Calculated properties

## CoGeAs (#14)
DFT-r2SCAN results
mean atomic volume: 15.1 Å³ per atom

## NaBiSe2 (#166)
r2SCAN+rVV10 results
E_f: -0.86 eV/atom

## KSi2N3 (#36), (110) slab
DFT-r2SCAN results
surface formation energy: 1.11 J m-2

## Sc2S3 (R-3c)
DFT-r2SCAN results
E_f: -2.16 eV/atom
measured: Sc2S3 (Fddd): formation enthalpy = -1171.5 kJ/mol (298 K)

## Y2Co2Al (#71)
r2SCAN+DMFT at 600 K with a fixed double counting, paramagnetic results
DMFT gap in the paramagnetic phase: 0.0 eV

## Al2CS (#166)
diffusion Monte Carlo on cohesion (with LDA's fixed nodes, against r2SCAN+rVV10) results
ΔE_coh (DMC − DFT): -0.14 eV/atom

## Hf6Co8Be15 (#160)
DFT-r2SCAN results
shear modulus of elasticity: 80 GPa
Young's modulus (Y): 204 GPa

## CeHf3O8 (#2)
DFT-r2SCAN results
mean atomic volume: 12.2 Å³ per atom

## Zr2Se3 (#12)
r2SCAN+rVV10 results
ρ_calc: 6.09 g cm⁻³
formation energy ΔE_cp relative to the most competing phases: 11 meV per atom
E_coh: 5.60 eV/atom
electronic density of states at the Fermi level N(E_F): 0.49 per eV per atom

## MgHgTe2 (#160)
r2SCAN+rVV10 results
B_0: 41 GPa

## Ba2ZnO3 (#15)
DFT-r2SCAN results
calculated electronic band gap: 3.44 eV

## PbMg2F6 (#123)
DFT-r2SCAN results
ρ_calc: 4.94 g cm⁻³
formation energy ΔE_cp relative to the most competing phases: 41 meV per atom
E_coh: 4.65 eV/atom

## Fe3Al2B2 (#65)
r2SCAN with spin-orbit coupling in second variation results
r2SCAN m_orb at the site with the largest local moment: 0.028 Bohr magnetons

## Mg6GeO8 (#225), gap: G0W0, wavelength: 150, thickness: 500
r2SCAN with independent particles and G0W0's gap, where absorption reaches 1 per μm results
E(α = 1 μm⁻¹): 7.61 eV

## Rh2O3(II)-type Al2O3, ion: O, by: vacancy, directions: 1
a learned potential (on structures that it relaxed and DFT didn't) results
diffusion barrier of oxygen vacancies along the easiest route, computed with a machine-learning force field (MLFF): 1.35 eV

## Fe3B2 (P4/mbm), (201) surface
DFT-PBEsol results
work function φ: 5.17 eV